| Formula | System | Method | Remark | Shortest bond from adsorbate H to surface Ru [Å] |
|---|---|---|---|---|
| SiH₃(NiPr₂) on clean Ru(0001) | non-dissociative adsorption, θ = 0.99 nm⁻² | rev-vdW-DF2 | at best metastable, as a reacted form is lower in r2SCAN+rVV10 | 2.01 |